DFT results

formula	case	functional	remark	result
NH₂/NH-terminated amorphous Si₃N₄ (4.3 NH₂/nm², 4.3 NH/nm²)	reaction [C5H7O2]* + Ru(PhEt)(Et-chd) → [C5H7O2]Ru(PhEt)* + Et-chd (Ru(PhEt)(Et-chd) = (1-ethyl-1,4-cyclohexadiene)(ethylbenzene)ruthenium) at a full inhibitor layer of acetylacetone (enol) (bound by Hacac + NH2* → C5H7O2* + NH3; 3.4 per nm²), 1.16 nm² cell, gas at 10 Pa	transition-state theory on HSE06-D3(BJ)//r2SCAN+rVV10	not checked against measurements; crowded by its periodic images; from a constrained structure, not a true saddle; its edge-sharing tetrahedra may be unusually reactive; one patch of a glass that a learned potential made; the products lie above the transition state; the slab has a lower form; with estimated vibrations	kB T² d ln k/dT for the reaction from the adsorbed state at 250 °C 2.35 eV; log10 of the first-order rate constant for reaction of the adsorbed species, in s⁻¹, at 250 °C -7.1
amorphous HfO2 with 6.7 OH per nm²	reaction OH* + BuPO3H2 → O2P(OH)Bu* + H2O (BuPO3H2 = butylphosphonic acid), 1.19 nm² cell, gas at 10 Pa	transition-state theory on rev-vdW-DF2//r2SCAN+rVV10	this method missed its lab check on sticking probabilities; a higher saddle may lie on the way; a lower path may exist; one patch of a glass that a learned potential made; with estimated vibrations	kB T² d ln k/dT for the reaction from the adsorbed state at 250 °C 0.16 eV; log10 of the first-order rate constant for reaction of the adsorbed species, in s⁻¹, at 250 °C 11.1; log10(k_rev/s⁻¹) at 250 °C 11.9; log10 of the reaction probability at 250 °C 0.0
amorphous SiO2 with 4.1 OH per nm²	reaction O-H* + MoCl5 → O-MoCl4* + HCl at a full inhibitor layer of trimethoxy(phenyl)silane (bound by SiPh(OMe)3 + H* → SiC8H11O2* + CH4O; 2.1 per nm²), less one molecule per cell,, 1.45 nm² cell, gas at 10 Pa	transition-state theory on r2SCAN+rVV10	not checked against measurements; one patch of a glass that a learned potential made; the reference layer relaxed to a lower form; the slab has a lower form; with estimated vibrations	kB T² d ln k/dT for the reaction from the adsorbed state at 400 °C 1.23 eV; lg(A/s⁻¹) for the forward reaction of the adsorbed reactant, T = 400 °C 13.2; log10 of the first-order rate constant for reaction of the adsorbed species, in s⁻¹, at 400 °C 4.0; log10(k_rev/s⁻¹) at 400 °C 5.5; Arrhenius activation energy for product desorption into the gas phase at 400 °C 0.23 eV; base-10 logarithm of the Arrhenius A factor for release of the gaseous product from the surface, in s⁻¹, at 400 °C 14.3
non-crystalline Al₂O₃ with 7.2 surface OH groups per square nanometer	reaction OH* + ethanedithiol → C2H5S2* + H2O (ethanedithiol = 1,2-ethanedithiol), 1.11 nm² cell, gas at 10 Pa	transition-state theory on r2SCAN+rVV10	this method missed its lab check on sticking probabilities; one patch of a glass that a learned potential made; the slab has a lower form	kB T² d ln k/dT for the reaction from the adsorbed state at 250 °C 0.53 eV; lg(A/s⁻¹) for the forward reaction of the adsorbed reactant, T = 250 °C 11.4; log10 of the first-order rate constant for reaction of the adsorbed species, in s⁻¹, at 250 °C 6.3; log10(k_rev/s⁻¹) at 250 °C 10.6; log10 of the reaction probability at 250 °C -2.6